LDA run on wurtzite HgS (space group P63mc), started as wurtzite finished: formation energy per atom = -0.46 eV atom⁻¹; vs measured: HgS (P3121): formation enthalpy = -58.2 kJ/mol (298 K, red form)
rev-vdW-DF2 run on trigonal NbWSe3Te (space group P3m1) finished: formation energy per atom = -0.58 eV atom⁻¹
PET-OMat-S (machine-learned potential) run on orthorhombic Ti2V2Si3Hf (space group Pmmm) finished: formation energy per atom = -0.39 eV atom⁻¹
LDA run on tetragonal HfGeSi2O8 (space group I-4m2) (remark: doubtful: it includes the strain energy of another functional's geometry) finished: formation energy per atom = -2.81 eV atom⁻¹
r2SCAN run on YGa2Al3N6 (space group P3m1) finished: formation energy per atom = -1.18 eV atom⁻¹
MACE-MPA-0 (machine-learned potential) run on orthorhombic lithium metatitanate (Li2TiO3) (space group Immm) finished: formation energy per atom = -2.75 eV atom⁻¹; vs measured: Li2TiO3 (C2/c): formation enthalpy = -1670.7 kJ/mol, or -2.8859 eV/atom (298.15 K)
PBE run on monoclinic AlSbP2I2 (space group P2/m) finished: formation energy per atom = -0.03 eV atom⁻¹
WC run on monoclinic AgAl3 (space group C2/m), initial space group P-1 finished: formation energy per atom = -0.03 eV atom⁻¹
PET-OMat-S (machine-learned potential) run on rhombohedral Be3MnAu3Ag (space group R3) finished: formation energy per atom = -0.04 eV atom⁻¹
PBE+D3 run on CsPbCl3 (space group Amm2) finished: formation energy per atom = -1.73 eV atom⁻¹
optB88-vdW run on orthorhombic ordered WSe1.5Te0.5 (space group Pmc21) (remark: doubtful: it includes the strain energy of another functional's geometry) finished: formation energy per atom = -0.37 eV atom⁻¹
RPBE run on tetragonal ordered MgS0.8Se0.2 (space group I-4m2) finished: formation energy per atom = -1.36 eV atom⁻¹
PBEsol run on rhombohedral LiVS3 (space group R3c) (remark: doubtful: it includes the strain energy of another functional's geometry) finished: formation energy per atom = -0.80 eV atom⁻¹
BLYP run on rhombohedral ordered Na0.8Li0.2F (space group R-3m) (remark: doubtful: it includes the strain energy of another functional's geometry) finished: formation energy per atom = -2.88 eV atom⁻¹
PBE run on rhombohedral LaSc2BO6 (space group R32) finished: formation energy per atom = -2.99 eV atom⁻¹
revTPSS run on tetragonal Ba2MnTaO6 (space group P4/mmm) (remark: doubtful: it includes the strain energy of another functional's geometry) finished: formation energy per atom = -2.74 eV atom⁻¹
PBE+U run on rhombohedral K2NiTe2O6 (space group R-3m) finished: formation energy per atom = -1.64 eV atom⁻¹
vdW-DF2 run on cubic Sr2TiGeO6 (space group Fm-3m) (remark: doubtful: it includes the strain energy of another functional's geometry) finished: formation energy per atom = -2.88 eV atom⁻¹
rSCAN run on trigonal Ga3PAs2 (space group P3m1) finished: formation energy per atom = -0.47 eV atom⁻¹
MACE-MPA-0 (machine-learned potential) run on TaCoMo (space group P3m1) finished: formation energy per atom = 0.16 eV atom⁻¹
PBE run on hexagonal HfV (space group P-6m2) (remark: doubtful: it includes the strain energy of another functional's geometry) finished: formation energy per atom = 0.37 eV atom⁻¹
PBE run on orthorhombic bismuth nickelate (remark: doubtful: it includes the strain energy of another functional's geometry) finished: formation energy per atom = -1.00 eV atom⁻¹
LDA run on orthorhombic MgMnTe2 (space group Pmn21) (remark: not the ground state; doubtful: it includes the strain energy of another functional's geometry) finished: formation energy per atom = -0.18 eV atom⁻¹
PBE run on orthorhombic tantalum pentoxide (Ta2O5) (space group Cmmm) finished: formation energy per atom = -2.85 eV atom⁻¹; vs measured: Ta2O5 (β): formation enthalpy = -489 kcal/mol (powder, 298.15 K, combustion bomb calorimetry)
MACE-MPA-0 (machine-learned potential) run on cubic MnFeCoAl (space group F-43m) finished: formation energy per atom = -0.29 eV atom⁻¹
PBE run on orthorhombic cobalt diantimonide (remark: doubtful: it includes the strain energy of another functional's geometry) finished: formation energy per atom = -0.15 eV atom⁻¹; vs measured: CoSb2 (P21/c): formation enthalpy = -54 kJ/mol, or -0.187 eV/atom (298 K)
SevenNet-l3i5 (machine-learned potential) run on orthorhombic ordered Ge0.5Sn0.5O2 (space group Cmmm) finished: formation energy per atom = -1.58 eV atom⁻¹
optB88-vdW run on tetragonal ordered AlSb0.6As0.4 (space group I-4m2) (remark: doubtful: it includes the strain energy of another functional's geometry) finished: formation energy per atom = -0.39 eV atom⁻¹
PBE run on tetragonal BaSr2Zr3O9 (space group P4/mmm) finished: formation energy per atom = -3.27 eV atom⁻¹
SevenNet-0 (machine-learned potential) run on EuFe2PAs (space group I4mm) finished: formation energy per atom = -0.80 eV atom⁻¹
PBE run on trigonal Co5PdNi4 (space group P3m1) (remark: doubtful: it includes the strain energy of another functional's geometry) finished: formation energy per atom = 0.06 eV atom⁻¹
PBE run on orthorhombic Tm5Mn2In4 (space group Pbam) finished: formation energy per atom = -0.26 eV atom⁻¹